DFT results

Compound & System & Theory & Remark & Result \\
\hline
(10-10) surface of fluorinated wurtzite-type ZnO, 11.9 F atoms/nm² & ligand transfer F* + CH3COOH → CH3COO* + HF, which hands CH3COO to a top Zn atom (originally bonded to 4 F and 1 O), A = 1.34 nm² per surface cell & transition-state theory on HSE06-D3(BJ)//r²SCAN+rVV10 & r2SCAN+rVV10 missed its lab check on barriers; a lower path may exist; the products lie above the transition state; the surface is metastable, as it has a lower form & log10 r (r in s⁻¹ per free site) from the gas phase at 1 Torr, 350 °C 4.0; log10 of the unimolecular rate constant in s⁻¹ at 150 °C, adsorbed state to transition state 6.5; log10 of the unimolecular rate constant in s⁻¹ at 250 °C, adsorbed state to transition state 7.7; log10 of the unimolecular rate constant in s⁻¹ at 350 °C, adsorbed state to transition state 8.5 \\
α-cristobalite SiO2(101) with 4.9 F per nm² & ligand transfer F* + CH3COOH → CH3COO* + HF, which hands CH3COO to a top Si atom (originally bonded to 3 O and 1 F), 1.63 nm² cell & transition-state theory on ωB97M-V//r²SCAN+rVV10 & r2SCAN+rVV10 missed its lab check on barriers & log10 r (r in s⁻¹ per free site) from the gas phase at 1 Torr, 150 °C -5.8; log10 r (r in s⁻¹ per free site) from the gas phase at 1 Torr, 250 °C -4.7; log10 r (r in s⁻¹ per free site) from the gas phase at 1 Torr, 350 °C -3.9; log10 of the unimolecular rate constant in s⁻¹ at 150 °C, adsorbed state to transition state 0.0; log10 of the unimolecular rate constant in s⁻¹ at 250 °C, adsorbed state to transition state 2.2; log10 of the unimolecular rate constant in s⁻¹ at 350 °C, adsorbed state to transition state 3.7 \\